First-principles data

With HSE06, we obtain for RbTlUCl6 [P-31c] a computed band gap of 3.2 eV.
With r2SCAN, we obtain for CaSrRb2F6 [#14] an energy above hull of 24 meV/atom, a cohesive energy of 4.75 eV/atom and a density of 3.64 g/cm³.
With r2SCAN+rVV10, we obtain for PuZnCsSe3 [#63] an electron mass (along c) of 1.9 m_e and an electron mass (along a) of 5.6 m_e.
With r2SCAN, we obtain for Ta2MnRu [P4/mmm] an interband ε2 (0.5 eV) of 53, an interband ε2 (0.75 eV) of 28, an interband ε2 (1 eV) of 18, an interband ε2 (1.25 eV) of 17, an interband ε2 (1.5 eV) of 19 and an interband ε2 (2 eV) of 27.